First-principles data

r2SCAN with semicore states predicts that an O atom (bonded to 1 In, 1 Ga and 2 Zn at 1.85 to 2.15 Å) in amorphous mixed oxide of indium, gallium and zinc in the atomic proportions 1:3:2 (defect-free quenched configuration #2) (remark: such values missed their lab check; a learned potential made the glass) has a C_Q(¹⁷O) of 1.83 MHz. LAK on r2SCAN geometries gives an O atom (bonded to 3 In and 1 Zn; 3.33 Å from the defect) at an O vacancy (charge +2; the missing O was bonded to 4 In; nearest metals In at 2.4 Å, In at 2.4 Å, In at 2.5 Å, In at 2.7 Å and Zn at 3.0 Å) in In-Zn-O in the amorphous phase (In:Zn at. ratio 1:2) (remark: such values missed their lab check; a learned potential made the glass; the structure isn't a minimum in HSE06) a C_Q(¹⁷O) of 2.15 MHz. LAK on r2SCAN geometries predicts that an O atom (bonded to 1 In, 1 Ga and 1 Zn; 2.96 Å from the defect) at interstitial H (charge -1; as a hydroxyl; nearest metals Zn at 2.5 Å, Ga at 2.5 Å, Zn at 2.5 Å, In at 2.6 Å and In at 2.8 Å) in amorphous mixed oxide of indium, gallium and zinc in the atomic proportions 3:1:1 (remark: such values missed their lab check; a learned potential made the glass; it may ionize in a larger cell; metals trap two of the electrons, and in HSE06 such forms are almost never as stable as charge +1; includes a lasting rearrangement of the glass) has a C_Q(¹⁷O) of 4.34 MHz. LAK on r2SCAN geometries predicts that an O atom (bonded to 3 In and 1 Zn at 2.05 to 2.24 Å) in amorphous mixed oxide of indium, gallium and zinc in the atomic proportions 4:1:1 (defect-free quenched configuration #2) (remark: such values missed their lab check; a learned potential made the glass) has a C_Q(¹⁷O) of 1.62 MHz. HSE06 on r2SCAN geometries gives an O atom (bonded to 3 Ga; 3.63 Å from the defect) at interstitial H (charge -1; as a hydroxyl; nearest metals Ga at 2.6 Å, Ga at 2.6 Å, Ga at 2.7 Å, Ga at 2.8 Å and Ga at 2.8 Å) in In-Ga-O in the amorphous phase (In:Ga at. ratio 1:5) (remark: such values missed their lab check; a learned potential made the glass; metals trap two of the electrons, and in HSE06 such forms are almost never as stable as charge +1; includes a lasting rearrangement of the glass) a C_Q(¹⁷O) of 5.65 MHz. DFT-r2SCAN predicts that an O atom (bonded to 2 In, 1 Ga and 1 Zn; 2.45 Å from the defect) at an O vacancy holding one H (charge -1; as H on metal; the missing O was bonded to 1 In and 2 Ga; nearest metals Ga at 1.7 Å, Ga at 1.8 Å, In at 2.5 Å, Ga at 3.4 Å and Zn at 3.4 Å) in amorphous InGaZnO4 (cooled at 270 K/ps) (remark: such values missed their lab check; a learned potential made the glass; metals trap two of the electrons, and in HSE06 such forms are almost never as stable as charge +1; includes a lasting rearrangement of the glass) has a C_Q(¹⁷O) of 2.44 MHz and an asymmetry parameter of the nuclear quadrupole interaction of 0.43. LAK on r2SCAN geometries gives an O atom (bonded to 2 In, 1 Ga and 1 Zn; 3.99 Å from the defect) at an O vacancy holding one H (charge +1; as H on metal; the missing O was bonded to 3 In and 1 Zn; nearest metals Zn at 1.8 Å, In at 2.2 Å, In at 2.3 Å, In at 2.5 Å and In at 3.6 Å) in amorphous mixed oxide of indium, gallium and zinc in the atomic proportions 5:1:3 (remark: such values missed their lab check; a learned potential made the glass) a C_Q(¹⁷O) of 1.69 MHz. LAK on r2SCAN geometries predicts that an O atom (bonded to 3 In and 1 Ga; 2.73 Å from the defect) at an O vacancy (charge 0; the missing O was bonded to 2 In and 2 Ga; nearest metals Ga at 1.8 Å, In at 1.9 Å, Ga at 2.2 Å, In at 2.7 Å and Ga at 3.3 Å) in In-Ga-O in the amorphous phase (In:Ga at. ratio 3:1) (remark: such values missed their lab check; a learned potential made the glass; it may ionize in a larger cell) has a C_Q(¹⁷O) of -1.87 MHz. LAK on r2SCAN geometries predicts that an O atom (bonded to 4 In; 2.94 Å from the defect) at an O vacancy (charge 0; the missing O was bonded to 2 In and 1 Ga; nearest metals In at 1.7 Å, In at 1.9 Å, Ga at 2.3 Å, In at 3.3 Å and In at 3.7 Å) in amorphous mixed oxide of indium, gallium and zinc in the atomic proportions 3:1:2 (remark: such values missed their lab check; a learned potential made the glass; it may ionize in a larger cell; the sign means little, as η is near 1) has a C_Q(¹⁷O) of -1.84 MHz. LAK on r2SCAN geometries predicts that an O atom (bonded to 1 In and 3 Zn; 3.25 Å from the defect) at interstitial H (charge +1; as a hydroxyl; nearest metals Zn at 2.2 Å, Zn at 2.3 Å, In at 2.7 Å, In at 2.8 Å and Zn at 2.9 Å) in amorphous In-Zn oxide (In:Zn = 1:3) (remark: such values missed their lab check; a learned potential made the glass) has a C_Q(¹⁷O) of -1.19 MHz. LAK on r2SCAN geometries predicts that an O atom (bonded to 3 Ga; 3.67 Å from the defect) at interstitial H (charge -1; as a hydroxyl; nearest metals Ga at 2.4 Å, Ga at 2.6 Å, Ga at 2.7 Å, Ga at 2.8 Å and Ga at 2.9 Å) in Ga2O3 (amorphous) (remark: such values missed their lab check; a learned potential made the glass; metals trap two of the electrons, and in HSE06 such forms are almost never as stable as charge +1; includes a lasting rearrangement of the glass) has a C_Q(¹⁷O) of 4.71 MHz. HSE06 on r2SCAN geometries gives an O atom (bonded to 4 In; to 3 In without the defect; 3.99 Å from the defect) at interstitial H (charge -1; as H on metal; nearest metals In at 1.8 Å, In at 2.1 Å, Ga at 2.9 Å, In at 3.0 Å and Ga at 3.4 Å) in amorphous mixed oxide of indium, gallium and zinc in the atomic proportions 2:3:1 (remark: such values missed their lab check; a learned potential made the glass; usually not the lowest form at this charge; the sign means little, as η is near 1) a C_Q(¹⁷O) of -2.99 MHz. LAK on r2SCAN geometries predicts that an O atom (bonded to 1 Ga and 3 Zn; 3.96 Å from the defect) at an O vacancy holding two H (charge +2; as one H on metal and a hydroxyl; the missing O was bonded to 1 In, 1 Ga and 1 Zn; nearest metals Ga at 2.1 Å, Zn at 2.5 Å, In at 2.7 Å, Zn at 3.3 Å and Ga at 3.5 Å) in amorphous mixed oxide of indium, gallium and zinc in the atomic proportions 1:3:6 (remark: such values missed their lab check; a learned potential made the glass) has a C_Q(¹⁷O) of -1.39 MHz. HSE06 on r2SCAN geometries predicts that an O atom (bonded to 1 In and 2 Zn; to 2 In and 2 Zn without the defect; 2.51 Å from the defect) at an O vacancy holding one H (charge -1; as H on metal; the missing O was bonded to 1 In, 1 Ga and 1 Zn; nearest metals Zn at 1.8 Å, In at 1.8 Å, In at 2.8 Å, In at 2.9 Å and Ga at 3.1 Å) in amorphous mixed oxide of indium, gallium and zinc in the atomic proportions 4:2:3 (remark: such values missed their lab check; a learned potential made the glass; metals trap two of the electrons, and in HSE06 such forms are almost never as stable as charge +1) has a C_Q(¹⁷O) of -3.49 MHz. DFT-r2SCAN predicts that an O atom (neighbours Zn at 2.03 Å (which has 3 O), In at 2.11 Å (4 O), In at 2.19 Å (6 O), In at 2.25 Å (6 O); 2.56 Å from the defect) at interstitial H (charge -1; as H on metal; nearest metals Zn at 1.7 Å, In at 2.0 Å, Zn at 2.5 Å, Ga at 3.1 Å and Zn at 3.1 Å) in amorphous mixed oxide of indium, gallium and zinc in the atomic proportions 1:1:2 (remark: such values missed their lab check; a learned potential made the glass; usually not the lowest form at this charge) has a C_Q(¹⁷O) of 1.69 MHz and an asymmetry parameter of the nuclear quadrupole interaction of 0.54. DFT-r2SCAN gives an O atom (bonded to 4 Zn; 3.11 Å from the defect) at an O vacancy (charge 0; the missing O was bonded to 1 In and 3 Zn; nearest metals Zn at 1.7 Å, Zn at 1.8 Å, Zn at 2.1 Å, In at 2.2 Å and Zn at 2.9 Å) in In-Zn-O in the amorphous phase (In:Zn at. ratio 1:5) (remark: such values missed their lab check; a learned potential made the glass; it may ionize in a larger cell) a C_Q(¹⁷O) of 2.55 MHz and an asymmetry parameter of the nuclear quadrupole interaction of 0.79. LAK on r2SCAN geometries gives an O atom (bonded to 4 In at 2.11 to 2.44 Å) in amorphous mixed oxide of indium, gallium and zinc in the atomic proportions 10:1:1 (defect-free quenched configuration #3) (remark: such values missed their lab check; a learned potential made the glass) a C_Q(¹⁷O) of 2.06 MHz. HSE06 on r2SCAN geometries gives an O atom (bonded to 4 In at 2.07 to 2.21 Å) in amorphous In2O3 (defect-free, quenched sample 1) (remark: such values missed their lab check; a learned potential made the glass) a C_Q(¹⁷O) of -1.66 MHz. LAK on r2SCAN geometries predicts that an O atom (bonded to 2 Ga and 1 Zn; 2.93 Å from the defect) at interstitial H (charge -1; as H on metal; nearest metals Ga at 1.6 Å, Ga at 2.5 Å, Ga at 2.8 Å, Ga at 3.0 Å and Ga at 3.3 Å) in Ga-Zn-O in the amorphous phase (Ga:Zn at. ratio 5:1) (remark: such values missed their lab check; a learned potential made the glass; usually not the lowest form at this charge) has a C_Q(¹⁷O) of 3.83 MHz. DFT-r2SCAN gives an O atom (of a hydroxyl; neighbours Ga at 2.02 Å (which has 5 O), Ga at 2.02 Å (5 O), Zn at 2.29 Å (5 O); H at 0.971 Å; 0.97 Å from the defect) at interstitial H (charge -1; as a hydroxyl; nearest metals Ga at 2.5 Å, Ga at 2.6 Å, Zn at 2.7 Å, Zn at 2.7 Å and Zn at 3.0 Å) in amorphous mixed oxide of indium, gallium and zinc in the atomic proportions 2:1:2 (remark: such values missed their lab check; a learned potential made the glass; it may ionize in a larger cell; metals trap two of the electrons, and in HSE06 such forms are almost never as stable as charge +1; includes a lasting rearrangement of the glass) a C_Q(¹⁷O) of -6.52 MHz and an asymmetry parameter of the nuclear quadrupole interaction of 0.77. DFT-r2SCAN predicts that an O atom (bonded to 3 In and 1 Ga; 2.66 Å from the defect) at interstitial H (charge +1; as a hydroxyl; nearest metals Ga at 2.4 Å, In at 2.7 Å, Ga at 2.8 Å, In at 2.9 Å and In at 3.1 Å) in amorphous In-Ga oxide (In:Ga = 1:1) (remark: such values missed their lab check; a learned potential made the glass; includes a lasting rearrangement of the glass) has a C_Q(¹⁷O) of 1.62 MHz and an asymmetry parameter of the nuclear quadrupole interaction of 0.40. HSE06 on r2SCAN geometries predicts that an O atom (bonded to 1 Ga and 2 Zn; 3.83 Å from the defect) at interstitial H (charge -1; as a hydroxyl; nearest metals Zn at 2.4 Å, Zn at 2.4 Å, Zn at 2.4 Å, Ga at 2.9 Å and Zn at 2.9 Å) in Ga-Zn-O in the amorphous phase (Ga:Zn at. ratio 1:5) (remark: such values missed their lab check; a learned potential made the glass; metals trap two of the electrons, and in HSE06 such forms are almost never as stable as charge +1) has a C_Q(¹⁷O) of 4.19 MHz. DFT-r2SCAN predicts that an O atom (of a hydroxyl; neighbours Ga at 1.89 Å (which has 4 O), In at 2.17 Å (6 O); H at 0.994 Å; 0.99 Å from the defect) at interstitial H (charge +1; as a hydroxyl; nearest metals Ga at 2.4 Å, In at 2.5 Å, Ga at 2.7 Å, Ga at 2.8 Å and In at 3.2 Å) in amorphous In-Ga-Zn oxide (In:Ga:Zn = 2:2:1) (remark: such values missed their lab check; a learned potential made the glass; the sign means little, as η is near 1) has a C_Q(¹⁷O) of 5.17 MHz and an asymmetry parameter of the nuclear quadrupole interaction of 0.94. LAK on r2SCAN geometries gives an O atom (bonded to 1 In and 3 Ga; 3.82 Å from the defect) at an O vacancy (charge +2; the missing O was bonded to 3 In and 1 Ga; nearest metals In at 2.1 Å, Ga at 2.1 Å, In at 2.4 Å, In at 2.7 Å and Ga at 3.1 Å) in amorphous In-Ga oxide (In:Ga = 2:1) (remark: such values missed their lab check; a learned potential made the glass) a C_Q(¹⁷O) of -2.59 MHz.